Calculated properties

According to PBE0-D3(BJ)//ωB97X-D3(BJ), the gas-phase DEA channel Al(PH3) + e⁻ → Al⁻ + PH3 (remark: not checked against measurements) has a 0 K thermochemical limit for the reaction of -0.06 eV.

According to optB88-vdW//rev-vdW-DF2, Ti5Si3(0001) slab with Si/Ti termination and a N(CH3)2 adsorbate layer (periodic surface cell of 1.44 square nanometres) (remark: not checked against measurements; the program warned about an electronic state) has an E_f/adsorbate (mean) at 0.7 per nm², gas references CH4, NH3 and H2 of 0.21 eV.

At the rev-vdW-DF2//r2SCAN+rVV10 level, the etch step (*O)2SiCl2 + HF(g) → (*O)SiCl2F + *OH (HF breaking the Si-O back bond; once the site has reacted with 1 HCl) on α-cristobalite SiO2(101) surface with 4.9 single silanols/nm² (lateral cell size: 1.63 nm²) (remark: not checked against measurements) shows a reactant adsorption energy (negative if bound) of -0.59 eV, a reaction energy ΔE_r (product relative to isolated reactants) of 0.02 eV and a relative energy of the product at the best site found (separated reactants as zero) of -0.48 eV.

At the rev-vdW-DF2 level, OH adlayer on the Rh(111) surface (periodic surface cell of 1.01 square nanometres) shows a work function at an adsorbate density of 11.9 nm⁻² of 5.45 eV, a mean Bader charge per adsorbate at 11.9 per nm² of -0.39 e, a work function at an adsorbate density of 13.9 nm⁻² of 5.66 eV, a mean Bader charge per adsorbate at 13.9 per nm² of -0.38 e, a work function at an adsorbate density of 15.9 nm⁻² of 6.25 eV and a mean Bader charge per adsorbate at 15.9 per nm² of -0.30 e.

At the r2SCAN on rescaled PBEsol geometries level, brittle cleavage along a (0001) sheet of Ga solutes occupying Co lattice sites in Co (cobalt) in P63/mmc, hexagonal (1 Ga per 4 primitive in-plane unit cells (planar density 4.78 × 10¹⁴ cm⁻²), electrically neutral cell, fracture plane between layers initially 1.98 Å apart) (remark: not checked against measurements) shows a change in unrelaxed cleavage energy per Ga atom with respect to the pristine crystal of -0.89 eV, an ideal cleavage strength (rigid separation, estimated at the opening where the PBEsol stress peaks) of 29.9 GPa and a relative change in maximum cleavage stress compared with the pristine crystal, estimated at the PBEsol peak-stress separation of -13.9 %.

According to HSE06 on r2SCAN+rVV10 geometries, α-PbO2-like TiO2 with 2 Ti → Sc and 1 O vacancy per 8-formula-unit cell (energetically preferred among sampled configurations, mechanically free, P1 structure) (remark: not checked against measurements; the α-PbO2-type cell is partly reconstructed; the α-PbO2-type cell's phonons weren't tested) has a theoretical E_gap of 4.29 eV.

At the HSE06 + transition-state theory with a kT/h prefactor level, a Ge2Si≡Si• center near the interface of HfO2/SiO2 with Si0.75Ge0.25(001) coherently strained to Si (0.6 Å into the Si0.75Ge0.25 from interface 4, the lower (001) face of Si0.75Ge0.25 against SiO2, total charge +1, reaction: Si-H + H on an anion → bare Si + H2) (remark: one path at one site in one model; an end point may not be fully relaxed; the path dips below its end; this method missed its lab check) shows a log10(k_rev/s⁻¹) with zero-point energy correction at 125 °C of 6.5 and a log10(k_rev/s⁻¹) with zero-point energy correction at 400 °C of 9.3.

At the PBE0-D3(BJ) level, gaseous V(NtBu)(NMe2)3 shows a shortest V-N distance, centre to ligand of 1.630 Å, a longest center-to-ligand V-N distance of 1.873 Å, an IAO partial charge of the central V atom of 1.23 e and a QTAIM atomic charge q(V) at the central atom of 2.02 e.